RbIrPbH6 in No. 160 by DFT (r2SCAN) -> ΔHf -0.2 eV per atom
Cs4Br9Cl3 in No. 6 by r2SCAN+rVV10 -> ΔHf -1.2 eV per atom
CdSnSeBr2 in No. 63 by DFT (r2SCAN) -> ΔHf -0.8 eV per atom
Li2ThAs2 in P-3m1 by HSE06+D3 -> ΔHf -1.2 eV per atom